Formula; Symmetry; Case; Method; Remark; Result
Si(001)-(2×1) with H on the surrounding sites and one subsurface C atom right under the reaction site; -; reaction Ge2H6(g) → GeH3* + GeH3* (dissociative adsorption) at the two atoms of one dimer (bare Si and bare Si), A = 2.36 nm² per surface cell; transition-state theory on r²SCAN+rVV10; "this method missed its lab check on barriers; a lower path may exist"; "log10 r (r in s⁻¹ per free site), from the gas phase at 1 Torr and 400 °C -1.5; log10 r (r in s⁻¹ per free site), from the gas phase at 1 Torr and 600 °C -0.8; log10 r (r in s⁻¹ per free site), from the gas phase at 1 Torr and 800 °C -0.4; log10 r (r in s⁻¹ per free site), from the gas phase at 1 Torr and 1000 °C 0.0; common logarithm of the rate constant in s⁻¹ for the adsorbed reactant to cross the barrier at 400 °C 5.8; common logarithm of the rate constant in s⁻¹ for the adsorbed reactant to cross the barrier at 600 °C 7.2"
otherwise Br-passivated Si(001)-2×1 surface; -; reaction GeH4(g) → GeH3* + H* (dissociative adsorption) at the two atoms of one dimer (bare Si and bare Si), A = 2.36 nm² per surface cell; transition-state theory on HSE06-D3(BJ)//r²SCAN+rVV10; r2SCAN+rVV10 missed its lab check on barriers; "common logarithm of the rate constant in s⁻¹ for the adsorbed reactant to cross the barrier at 400 °C 10.7; common logarithm of the rate constant in s⁻¹ for the adsorbed reactant to cross the barrier at 600 °C 11.1; common logarithm of the rate constant in s⁻¹ for the adsorbed reactant to cross the barrier at 800 °C 11.3; common logarithm of the rate constant in s⁻¹ for the adsorbed reactant to cross the barrier at 1000 °C 11.5"
α-cristobalite SiO2 (101) with silanol number α_OH = 4.9 nm⁻² (single silanols); -; "Hf atom (in BCl3HHfO2; bonded to 2 O and 3 Cl, and to O of the surface) of the adsorbed product of the step B-O-H* + HfCl4 → B-O-HfCl3* + HCl (earlier: BCl3 binds at O-H and loses Cl as HCl, then H2O replaces the grafted group's Cl with OH, releasing HCl (twice)), coverage 0.61 × 10¹⁴ cm⁻²"; r²SCAN ΔSCF on r²SCAN+rVV10 geometries; "its lab check passed, but had no case like this; its calibration, in a metal, may not carry over; the product may have lower forms; less sure for a transition metal in a compound"; Hf 4f7/2 core-level binding energy (CLBE, from the surface's pre-adsorption vacuum level, aligned to one measured peak) 22.97 eV
Be2Nb3; P4/mbm, No. 127; -; PBEsol; not checked against measurements; "ballistic conductance per unit area across the (001) plane 0.927 ×10¹⁵ S/m²; ballistic conductance per unit area across the (100) plane 0.748 ×10¹⁵ S/m²; ballistic conductance per unit area across the (110) plane 0.704 ×10¹⁵ S/m²; ballistic conductance per unit area across the (101) plane 0.899 ×10¹⁵ S/m²; ballistic conductance per unit area across the (111) plane 0.875 ×10¹⁵ S/m²; orientation-averaged ballistic conductance per unit area 0.809 ×10¹⁵ S/m²"
amorphous indium gallium zinc oxide with an atomic ratio of In:Ga:Zn = 10:1:1; -; "In atom (with a share of the trapped electrons; neighbours O at 2.16, 2.17, 2.35 and 2.48 Å; nearest metal Zn at 2.57 Å; 2.58 Å from the defect) at interstitial H (charge -1; as a hydroxyl; nearest metals In at 2.6 Å, Ga at 2.6 Å, Ga at 2.8 Å, In at 2.8 Å and In at 3.1 Å)"; LAK ΔSCF on r²SCAN geometries; "not checked against measurements; a learned potential made the glass; it may ionize in a larger cell; metals trap two of the electrons, and in HSE06 such forms are almost never as stable as charge +1; includes a lasting rearrangement of the glass; without the cell's charged background, about 0.2 eV higher per unit of positive charge"; ΔE_B(In 3d) with respect to the pristine-film In average -0.08 eV
N on O's site in amorphous InGaZnO4 of low density (5.53 g/cm³); -; at an O site originally bonded to Ga at 1.90 Å, Zn at 2.02 Å, In at 2.11 Å, Zn at 2.12 Å; HSE06; "a learned potential made the glass; not checked against measurements, and a related check on crystals missed; one site in one model"; trap level E_t − E_v (+1/-1) 1.77 eV
reaction Rh(CH2CHCHCH2)(Cp)* + H* → Rh(CH2CHCHCH2)* + CpH* on Rh(211); -; -; r²SCAN+rVV10//rev-vdW-DF2; "the same calculation in rev-vdW-DF2 missed its lab check; the path may rise further; only an estimate, as no saddle converged; the slab's lower magnetic state isn't used"; activation energy relative to the separately adsorbed reactants 2.09 eV
wurtzite Al0.67Sc0.33N doped with 16.7% La on the cation sites; -; (0001)-oriented film at 0% biaxial strain, single Al24Sc16La8N48 special quasirandom structure, monodomain; r2SCAN; not checked against measurements; "piezoelectric coefficient e33 2.02 C m⁻²; piezoelectric coefficient e31 -0.70 C m⁻²; piezoelectric coefficient e15 -0.48 C m⁻²; substrate-clamped piezoelectric coefficient (e31,f) -1.85 C m⁻²"